bare (111)-oriented copper surface, F atom (bonded to Ge, and to Cu of the surface; F-Ge 1.97 Å, F-surface Cu 2.01 Å; one of 2 alike) of intact adsorbed GeF4, adsorbed at a surface density of 1.14 × 10¹⁴ per cm² | r2SCAN ΔSCF on r2SCAN+rVV10 geometries (remark: not checked against measurements; at best metastable, as a reacted form is lower) | F 1s core-level shift (CLS) from F bound to Ge in gas-phase GeF$_4$ after conversion to the vacuum scale by adding the adsorbate-free surface's work function -6.03 eV | initial-state term of ΔE$_B$(F 1s) relative to F attached to Ge in GeF$_4$ gas, after adding the work function Φ of the adsorbate-free surface -2.33 eV | final-state component ΔE$_{final}$ of the F 1s shift from F bonded to Ge in GeF$_4$ gas, after addition of the work function of the surface without adsorbate -3.70 eV
the gas-phase dissociative ionization e⁻ + 1-C4H8 → allyl + CH3⁺ + 2 e⁻, parent molecule: 1-butene, allyl: allyl radical | CCSD(T)//ωB97X-D3(BJ) | thermochemical onset at 0 K 12.97 eV
anatase TiO2 with 2 Sc for Ti and 2 Sb for Ti in 8 formula units, lowest arrangement found, stress-free, space group P2221, the ideal anatase cell's axes a ≤ b | PBEsol (remark: the same calculation in r2SCAN+rVV10 missed its lab check) | ω$_{soft}$ (E ∥ a) 280 cm-1 | soft-mode frequency (E ∥ b) 280 cm-1 | soft TO mode frequency for E ∥ c 187 cm-1 | soft-mode dielectric strength normalised to the sum over all polar phonons (E ∥ a) 0.19 | ratio of the soft-mode dielectric strength to the ionic permittivity along b 0.19 | relative contribution of the soft mode to the lattice dielectric constant along c 0.10
tin substituting for indium together with added hydrogen near the amorphous HfO$_2$/amorphous In$_3$GaZn$_2$O$_8$ interface, distance from interface 1 into the amorphous In$_3$GaZn$_2$O$_8$: 1.5 Å | HISS (remark: one site in one model; not checked against measurements) | ΔE$_{pass}$ relative to H$_2$ molecules, E$_F$ at mid-gap of a-In$_3$GaZn$_2$O$_8$ (negative = exothermic) -1.89 eV
rutile TiO$_2$ codoped with 1 La_Ti and 1 F_O per 8 f.u., lowest-energy configuration in the search, zero-stress geometry, symmetry P1, a ≤ b along the parent rutile axes | LDA (remark: not checked against measurements; the rutile cell is partly reconstructed) | unit cell parameter a 4.890 Å | b 4.921 Å | lattice constant c 2.946 Å | formula unit volume V$_{fu}$ 34.97 Å3 | maximum absolute deviation of the lattice angles α, β, γ from 90° 9.4 degrees
Si(111), with one Cl on each top Si atom, etch step (*Si)SiCl3 → *SiCl + SiCl2(g) (SiCl2 leaving; once the site has reacted with 2 HCl), 1.15 nm² cell | rev-vdW-DF2//r2SCAN+rVV10 (remark: r2SCAN+rVV10 missed its lab check on barriers; includes the strain of a crowded layer; its electronic state is in doubt) | reverse barrier height referenced to an intermediate 0.26 eV | maximum energy climb along the path through desorption, from any state to a later one 0.31 eV
wurtzite AlN with Ca on 33.3% of the cation sites and Ta on 16.7% of the cation sites, stress-free, one quasi-random Al24Ca16Ta8N48 cell | LDA (remark: the same calculation in r2SCAN+rVV10 missed its lab check; functionals disagree widely) | electromechanical coupling factor kt² 39.0 %
Si$_3$N$_4$ on polar Al$_{0.25}$Ga$_{0.75}$N surfaces, N atom (bonded to 3 Si at 1.74 to 1.78 Å; 2.4 Å from the defect's centre; 5.7 Å into the amorphous Si3N4 from the interface at the metal face (0001) of Al0.25Ga0.75N) at interstitial H (charge -1; 4.9 Å into the amorphous Si3N4 from the interface at the metal face (0001) of Al0.25Ga0.75N) in a stack | PBEsol ΔSCF on HSE06 geometries (remark: atoms' shifts narrowly missed their lab check; one small model of the interface) | N 1s CLS vs. the same atom with the defect absent -0.98 eV | initial-state part of the defect-induced N 1s BE shift (same atom, with vs. without the defect) -0.99 eV | final-state term of ΔE$_B$(N 1s) relative to the same atom in the defect-free model 0.01 eV
amorphous SiO$_2$ surface with an OH density of 4.1 nm⁻², etch step (*O)SiF3 + HF(g) → *OH + SiF4(g) (HF breaking the last Si-O back bond; once the site has reacted with 2 HF), 1.45 nm² cell, Si site starting with 1.57, 1.57 and 1.57 Å bonds to F and one 1.59 Å bond to O | r2SCAN+rVV10 (remark: not checked against measurements; one patch of a glass that a learned potential made; one site of one small amorphous model; the surface is metastable, as it has a lower form) | adsorption energy before reaction (negative if bound) -0.81 eV | ΔE (separated reactants → separated products) 0.05 eV | E$_{rxn}$ at the best site found, isolated reactants to isolated products -0.13 eV | reaction energy from the separated reactants to the adsorbed products, before desorption -0.38 eV
freestanding (-101)-oriented monoclinic HfO$_2$ (P21/c) thin film with a thickness of 8 cation layers, exchange of one O for 2 F on both faces, 1 per face per 35 Å² cell | r2SCAN on r2SCAN+rVV10 geometries (remark: not checked against measurements) | surface formation energy (mean of both faces, relative to the crystal and free HF and H2O at 0 K) 0.3 J m⁻² | energy measured from bulk monoclinic (P21/c) and reservoirs of free HF and H$_2$O at 0 K 75.8 meV per cation | E$_{sub}$ per substitution of 2 F for one O on the pristine slab, using HF and producing H$_2$O (negative when energetically favoured) -2.892 eV | magnitude of the vacuum potential step across the slab 0.00 eV
decomposition of adsorbed CCCCC to adsorbed CCC and adsorbed C2 on Co/Si-terminated CoSi(100) | rev-vdW-DF2 (remark: this method missed its lab check) | energy barrier for the surface reaction from the adsorbed initial state 1.01 eV
interstitial H atom in the vicinity of the a-SiO$_2$/a-InGaZnO$_4$ interface, d = 5.7 Å from interface 1 into a-SiO$_2$, bonding: 1 O (q = +1), 1 Si (q = -1) | r²SCAN (remark: one site in one model; includes a wider rearrangement of the stack; its depth differs with its charge; the same calculation in HSE06 missed its lab check) | defect effective U parameter centered on charge state 0 -2.38 eV
SiH2I2 adsorbed on Co/Si-terminated CoSi2(110) | optB88-vdW//rev-vdW-DF2 (remark: the same calculation in rev-vdW-DF2 missed its lab check on binding energies) | ΔG$_{ads}$ (harmonic approximation, 200 °C, 10 Pa) 0.29 eV | ΔG$_{ads}$ (harmonic approximation, 300 °C, 10 Pa) 0.55 eV | ΔG$_{ads}$ (harmonic approximation, 400 °C, 10 Pa) 0.80 eV
beta-Ga$_2$O$_3$ [C2/m], Si–O defect pair (Si$_{Ga}$–O$_{i}$), charge -1, on the Ga site with 4 O at 1.84 to 1.87 Å, atom: O with 1 Si at 1.70 Å, 2 Ga at 1.90 to 2.02 Å and 1 O at 2.22 Å, part of the defect | r²SCAN | ground-state Bader charge of O -1.45 e
amorphous InGaZnO_x (In/Ga/Zn molar ratio 1/3/6), O atom (of a hydroxyl; neighbours Zn at 2.00 Å (which has 4 O), Zn at 2.12 Å (5 O), Zn at 2.19 Å (5 O); H at 0.990 Å; 0.99 Å from the defect) at interstitial H (charge +1; as a hydroxyl; nearest metals Zn at 2.4 Å, Zn at 2.5 Å, Zn at 2.6 Å, Zn at 2.8 Å and Zn at 2.9 Å), broadening of 1 eV, energy axis shifted so the ZnO peak matches experiment | r2SCAN with a full core hole (remark: not checked against measurements; a learned potential made the glass; includes a lasting rearrangement of the glass) | peak absorption cross section at the oxygen K edge (1st peak out of 2) 1.05 Mb | O K-edge XAS peak cross-section (peak 2 of 2) 1.61 Mb
adsorbed HCl on bare Nb(110), 0.81 intact molecules per nm² | rev-vdW-DF2 (remark: at best metastable, as a reacted form is lower in r2SCAN+rVV10) | shortest Cl(adsorbate)-Nb(surface) bond length 2.77 Å
bare RuAl(110) surface, S atom (bonded to C, and to Ru and Al of the surface) of intact adsorbed COS, adsorbed at a surface density of 1.00 × 10¹⁴ per cm² | r2SCAN on r2SCAN+rVV10 geometries (remark: at best metastable, as a reacted form is lower) | ground-state Bader charge of S -0.44 e | final-state Bader charge of S, including the core-hole charge -0.38 e | change in adsorbate Bader electron population from the ground state to the core-hole state (overestimates electron transfer) 0.78
an isolated pair of neutral As and Tl atoms, lowest electronic state found, positive if the Tl end is positive | scalar-relativistic r2SCAN | dipole moment at a separation of 2.4 Å 2.40 D
the reaction SiBr3I* → SiBr3* + I* on Si-terminated tetragonal MoSi2(112) | harmonic transition-state theory on r2SCAN+rVV10//rev-vdW-DF2 (remark: the same calculation in rev-vdW-DF2 missed its lab check on barriers; an adsorbate has partly split) | log10(k$_f$/s⁻¹) at 200 °C 6.9 | log10(k$_f$/s⁻¹) at 300 °C 7.9 | log10(k$_f$/s⁻¹) at 400 °C 8.6
ZnO, C diffusing interstitially, path: the lowest for long-range travel within one plane, charge +4 | r²SCAN (remark: a rival form or path lies close; not checked against measurements) | E$_m$(ΔV/V$_0$ = -1.5%, hydrostatic strain) 1.550 eV | E$_m$(ΔV/V$_0$ = +1.5%, hydrostatic strain) 1.620 eV | hopping barrier for (001) biaxial strain of -2% 1.462 eV | hopping barrier for (001) biaxial strain of +2% 1.682 eV | migration energy at -1% strain under uniaxial stress along [100], most favorable orientation 1.569 eV | migration energy at +1% strain under uniaxial stress along [100], most favorable orientation 1.592 eV
gaseous AuI2, name: gold diiodide | r2SCAN-D4//ωB97X-D3(BJ) (remark: not checked against measurements; includes a large, rough spin-orbit shift; probably a little low, as the bonds to iodine come out too short) | VEA 3.60 eV | vertical electron detachment energy of the anion 3.71 eV
lone scandium (Sc) atom on free-standing monolayer h-BN with a six-atom vacancy (one ring) singly H-terminated at each of 6 rim atoms, at its final position after adsorption | r2SCAN+rVV10 (remark: this method missed its lab check) | distance from the sheet's mid-plane 1.36 Å
the gas-phase protolysis Si(CH3)3(N(CH3)2) + HCl → SiCl(CH3)3 + HN(CH3)2 | ωB97X-D3(BJ) | S(products) − S(reactants) at 298 K and 1 bar 15.4 J/(mol K) | ΔZPE_rxn 12.9 kJ mol⁻¹
isolated neutral He–I diatomic system, head-on approach along the lowest potential curve found, at the stated c.m. energy | scalar-relativistic r2SCAN (remark: not checked against measurements) | classical turning point at 1 eV 1.978 Å | classical turning point at 3 eV 1.636 Å | classical turning point at 10 eV 1.267 Å | classical turning point at 30 eV 0.970 Å | classical turning point at 100 eV 0.699 Å | classical turning point at 300 eV 0.475 Å
Ru(0001) whose terrace holds 4.0 F atoms per nm², etch step *RuO2F + *F → RuO2F2(g) (the Ru is an adatom, and takes F from the terrace), in-plane supercell area: 1.01 nm2 | rev-vdW-DF2//r2SCAN+rVV10 (remark: not checked against measurements; a higher saddle may lie on the way; a structure isn't fully relaxed; the path was followed in a higher electronic state) | E$_{act}$ 0.77 eV
gaseous SiH3(OH) | PBE0-D3(BJ) | Si-H bond distance, center to ligand 1.479 Å | Si-O bond distance, center to ligand 1.649 Å | IAO partial charge of the central Si atom 0.92 e | Bader charge of the central Si atom 2.87 e
Mo native oxide, modeled as a-MoO$_3$ with 4.1 OH/nm², reaction Ru(EtCp)2 → C14H17Ru* + H* (by C-H scission; Ru(EtCp)2 = bis(ethylcyclopentadienyl)ruthenium), 1.46 nm² supercell, gas pressure 10 Pa | transition-state theory on optB88-vdW//r2SCAN+rVV10 (remark: r2SCAN+rVV10 missed its lab check on sticking probabilities; a lower path may exist; an electron probably moves on adsorption; its electronic state is in doubt; one patch of a glass that a learned potential made; the adsorbed molecule is an ion; with estimated vibrations) | log10(k/s⁻¹) from the adsorbed state at 250 °C -2.2
first transition state in the aqueous cleavage of the Si-O bond of Si(CH2Cl)(OH)2-OSiH3 (a cluster model of a low-k film or a silane's monolayer) by water, 3 further explicit waters, in pure water, associative path; at this point: Si-O forms and 2 H transfers | B3LYP-D4/C-PCM | Si(central)–O(leaving) bond length 1.765 Å | abs(ν$_{imag}$) 636 cm-1 | length of the forming Si–O bond 1.797 Å | angle θ between the incipient bond and the bond to the leaving group (LG) 176 degrees
polar orthorhombic (Pca21) Hf$_{0.5}$Zr$_{0.5}$O$_2$ with Lu on 6.25% of the cation sites and compensating vacancies on 1.56% of the O sites, (001) film, +2% biaxial strain, one Hf$_{15}$Zr$_{15}$Lu$_2$O$_{63}$ SQS | LDA (remark: not checked against measurements) | average low-frequency dielectric constant at constant strain 24.4 | out-of-plane static dielectric constant at fixed strain 24.7 | ε$_∞$ (mean) 5.25 | static dielectric constant along the long a axis at fixed strain 21.3 | κ along b (static, fixed strain) 27.2 | clamped static relative permittivity along the polar axis c 24.7
MgSiO$_3$ (amorphous), reaction Mg-O + H2O → Mg-OH + H-O of one molecule with one Mg-O bond, for a single typical 1.99 Å bond, target Mg 5-fold coordinated by O, leaving O attached to 1 Si and 2 Mg at 121° and 145° to the bond | PBE0-D3(BJ) on r2SCAN+rVV10 geometries (remark: a learned potential made the glass; the attacked bond doesn't fully break; the product is barely a minimum) | theoretical gamma-point energy gap of the simulation cell at the TS geometry 6.21 eV | theoretical Γ–Γ gap of the periodic cell in the product configuration 6.20 eV
an antiparallel bilayer of SnS2 in AbC AcB stacking, sites lettered from the bottom, anions in capitals, in an applied vertical field D/ε0, positive upward, atoms held fixed | rev-vdW-DF2 (remark: not checked against measurements) | electronic contribution to the vertical polarizability per unit area over ε_0 (field derivative of the potential step) 9.84 Å
the aqueous cleavage of the Si-Si bond of Si(OSiH3)2(SiH3)-SiH3 (a cluster model of silicon under its native oxide) by F⁻, 3 further explicit waters, etchant at 1 mol/L, associative path | PBE0-D3(BJ)/SMD//B3LYP-D4 (remark: this method missed its lab check; no saddle was found, so a constrained structure stands in for it) | ΔG of TS1 for Si-F bond formation at 25 °C with respect to the separate reactants 73.9 kJ mol⁻¹